DFT results

Within PBEsol, MgMn2Hg2Te5 in Cm (spins alternating (010) planes) is found to have an atomic volume of 32 A^3/atom.

Within PBEsol+DMFT, NiPt5Zn4 in P4/mmm is found to have a highest long-lived on-site d-electron moment in the paramagnetic (PM) phase of 0.491 μ_B, a max. d-shell μ_inst of 1.046 μ_B and a mass enhancement m*/m of 1.689.

HfZrGa2 in P2_1/c was studied in PBEsol, where its E − E(I-4m2 ordering) equals 0.112 meV/atom.

Y2AuCu in Fm-3m was studied in PET-MAD-S 1.6 (machine-learned potential), where its atomic volume equals 22 A^3/atom.

FePd2Ag in P4/mmm was studied in EAM (force field), where its atomic volume equals 15 A^3/atom.

Mn7Ni in I4/mmm was studied in PBEsol (remark: not the ground state; doubtful), where its density of states N(E) averaged over approximately EF ± 0.2 eV equals 1.371 states/eV per atom.

Within MACE-MPA-0 (machine-learned potential), MoCo5 in Cmmm (remark: without LO-TO splitting) is found to have a highest optical phonon frequency at Γ of 216 cm-1.

Within r²SCAN, C4H12Br4FeP in F-43m (at 1.5 GPa) is found to have a calculated energy band gap of 1.7 eV.